Computed values

rhombohedral CrCl3, neutral Cr vacancy (V_Cr), 32-atom cell, Cl-rich | MACE-MPA-0 (machine-learned potential) (remark: doubtful: it includes the strain energy of another functional's geometry) | E_form: -0.48 eV
NbWCr2N2 [P4/nmm, no. 129] | DFT-PBE | formation energy: -0.45 eV atom⁻¹
GaSbSe2Te [R3m, no. 160], atomically thin sheet, 2 layers | PBE+D3(BJ) (remark: doubtful) | vacuum work function: 5.23 eV
ordered WGe0.5Si1.5(010) [Amm2, no. 38], 6.9 Å film | DFT-PBE | γ_surf: 2.06 J/m^2
ordered Cd0.5Zn0.5O(11-20) [P3m1, no. 156], 6.8 Å film | HSE03 | E_vac − E_VBM: 6.54 eV
TaPO5, (100) slab, about 10 Å thick (on the ordered crystal's own axes), with S for the outermost O | DFT-PBEsol | computed band gap: 1.45 eV
NiAs-type ZrTe(11-20), 5.6 Å film | DFT-PBEsol (remark: doubtful: it includes the strain energy of another functional's geometry) | γ_surf: 1.05 J/m^2
MnCo3PtNi3 [P-4m2, no. 115] | DFT-PBEsol | unit-cell edge length a: 3.548 Å | c-axis lattice parameter: 7.119 Å | ρ_calc: 11.17 g cm⁻³ | mean nearest-neighbour (NN) spacing: 2.487 Å | average distance from Mn to its 12 nearest neighbors: 2.490 Å
Ta2O5 [Cmmm, no. 65], F incorporated on the O sublattice (F_O) (site 3 of 3), under +1.5% of biaxial strain in the (001) plane, 1 in 20 | DFT-PBE | unit-cell edge length a: 3.929 Å | unit cell dimension b: 13.35 Å | c-axis lattice parameter: 3.870 Å | average bond length at the dopant site (2 nearest neighbors): 2.139 Å | ΔV_atom/V_atom: -0.244 %
Zr3CN2 [P-1, no. 2], Si incorporated on the C sublattice (Si_C), 1 in 4 | DFT (r2SCAN) | average DOS within approximately ±0.4 eV of the Fermi level: 0.287 states/eV per atom
Zn3SiGe2N6 [C2/m, no. 12], neutral Zn vacancy (V_Zn) (site 2 of 2), 36-atom cell, from the pure elements | DFT (r2SCAN) | E_form: 2.37 eV
1T-SnSe2, atomically thin sheet, 5 layers | PBE+D3 | conduction band minimum below the vacuum level: 5.30 eV [lab value: SnSe2 (P-3m1): electron affinity = 5.18 eV (n-type)]
m-ZrO2(010), 5.2 Å film | DFT-PBE | conduction band minimum below the vacuum level: 1.71 eV [lab value: ZrO2 (phase not stated): electron affinity = 2.4 eV]
ordered HgS0.5Se0.5(010) [Cm, no. 8], 10.6 Å film | DFT-PBEsol | computed band gap: 0.70 eV
NbPt2(010) [Immm, no. 71], 8.0 Å film | DFT-PBE | vacuum work function: 4.60 eV
Cs4Au7Sn2 [R-3m], Li substituting for Au (6-fold site), 1 in 14 | DFT-PBEsol | unit-cell edge length a: 6.901 Å | c-axis lattice parameter: 29.04 Å | average bond length at the dopant site (6 nearest neighbors): 2.746 Å | ΔV_atom/V_atom: 0.466 %
ordered Ta0.5Nb0.5As0.5P0.5 [Imm2, no. 44] | SevenNet-0 (machine-learned potential) | formation energy: -0.73 eV atom⁻¹
KLiZnS2(100) [I-4m2, no. 119], 7.8 Å film | DFT-PBEsol | computed direct gap Eg,dir: 2.637 eV
hcp Rh [P63/mmc], (10-11) surface, 4.2 Å film | optB88-vdW | vacuum work function: 4.95 eV [lab value: Rh (Fm-3m): work function = 4.98 eV (thermionic emission)]
ordered BeTe0.25Se0.75 [P-43m, no. 215] | DFT-PBEsol | average ε∞: 6.556 | static refractive index n(0) averaged over directions: 2.560 | ne − no: 0.000
LaTaO4(100) [I-4m2, no. 119], 4.0 Å film | HSE06@PBE | computed band gap: 5.78 eV
ScCu2PS2 [I4/mmm, no. 139] | DFT-PBEsol | mean atomic volume: 17.9 A^3/atom
PbHgTe2 [R3m, no. 160], atomically thin sheet, 3 layers | PW91 (remark: doubtful: the gap is so narrow that the bands may be inverted) | harmonic mean of the directional hole effective masses: 0.636 mₑ
MoSi3C4 [P3m1], (11-20) surface, 7.7 Å film | revPBE | average DOS within approximately ±0.2 eV of the Fermi level: 0.303 states/eV per atom